| formula | case | functional | remark | result |
|---|---|---|---|---|
| the reaction CN* → C* + N* on Si-terminated tetragonal WSi2(112) | - | optB88-vdW//rev-vdW-DF2 | not checked against measurements; the surface itself rearranges | reaction energy with each species adsorbed separately -0.25 eV |
| the reaction SiHN(C(CH3)(NCH3))(CH3)* → SiN(C(CH3)(NCH3))(CH3)* + H* on Co/Si-terminated CoSi(100) | - | rev-vdW-DF2 | not checked against measurements | reaction energy with each species adsorbed separately 0.22 eV |
| the aqueous cleavage of the Ta-O bond of TaO(OH)2-OTaO(OH)2 (a cluster model of Ta2O5) by acid hydrolysis with H3O⁺ | 1 further explicit water, etchant at 1 mol/L, hydrolysis | r²SCAN-D4/SMD//B3LYP-D4 | this method missed its lab check; includes the metal's uptake of water; the metal may hold too few waters; with so few waters the separated reactants lie too high, so the etchant seems too reactive; forms with a further bridge, which can be much lower, were left out | reactant-complex free energy at 25 °C, referenced to the free reactants -48.9 kJ mol⁻¹; free energy of the product complex with respect to the isolated reactants at 25 °C 4.3 kJ mol⁻¹ |
| slab model of the orthorhombic Pca21 HfO2 (111) surface (free-standing, 8 cation layers) | P ∥ c, 4 H2O(ads) per face, 45 Å² cell | r²SCAN on r²SCAN+rVV10 geometries | the same calculation in r2SCAN+rVV10 missed its lab check; includes the effect of the field from its faces' net charge | average adsorption energy E_ads per H2O molecule, referenced to the clean slab (negative if favourable) -1.189 eV |